Compound  Symmetry  Case  Theory  Remark  Result
(1 0 1)-oriented VW4Si3 surface  I4/mcm, #140  10.7 Å thick film  r²SCAN  -  vacuum work function 4.51 eV
Ni2AuIn4  -  slab model of the (10-11) surface, thickness: approx. 7 Å, indexing: ordered cell, substitution: Sn for outermost In  SOGGA  doubtful  density of states N(E) averaged over approximately E_F ± 0.2 eV 0.574 states/eV per atom
Rh2In9  P21/c  (001) surface, 14.5 Å film  HSE  -  density of states N(E) averaged over approximately E_F ± 0.2 eV 0.283 states/eV per atom
Ca2MnNi3As4  C222, #21  phosphorus incorporated on the arsenic sublattice (site 1 of 3), 1 in every 12 substituted  optPBE-vdW  doubtful: it includes the strain energy of another functional's geometry  ΔE_sub -0.39 eV
Pt4PdAu  P4/mmm, #123  -  EAM (force field)  -  cell volume per atom 15.3 Å^3/atom
Hf4Zr3N8  C2/m, #12  tungsten incorporated on the zirconium sublattice (site 2 of 2), 1 in every 6 substituted  N12  doubtful: it includes the strain energy of another functional's geometry  ΔE_sub 3.46 eV
Nb4VGe3  I4/mcm  -  PET-MAD-S 1.6 (machine-learned potential)  -  single-crystal elastic constant C44 75.98 GPa; Poisson's ratio ν_H in the Hill approximation 0.266; polycrystalline longitudinal elastic wave velocity v_l 6.009 km/s; aggregate shear-wave velocity V_S 3.392 km/s; θ_D^el 445.4 K
C15 NbCr2  Fd-3m  Ir substituting for Cr, 1 in 16  vdW-DF-cx  -  density of states N(E) averaged over approximately E_F ± 0.4 eV 1.204 states/eV per atom